We ran ωB97X-D3(BJ) on gaseous Zr(vinyl)Cl3 (name: trichloro(vinyl)zirconium) and found that its largest Cl–Zr–Cl bond angle is 112 °.

We ran ωB97X-D3(BJ) on gaseous Zr(CH2Ph)Cl3 (name: (benzyl)trichlorozirconium) and found that its largest Cl–Zr–Cl bond angle is 112 °.